At the GGA-PBEsol level, KYbW$_2$O$_8$ (potassium ytterbium double tungstate) [C2/c, #15] (remark: the same as without the splitting, since it is a metal in PBEsol) shows a maximum Gamma-point phonon wavenumber with the LO-TO correction of 912 1/cm.

According to PBE0, Rb$_2$ZrF$_6$ (rubidium hexafluorozirconate) [P$\bar{3}$m1, #164] has a maximum Gamma-point phonon wavenumber with the LO-TO correction of 579 1/cm.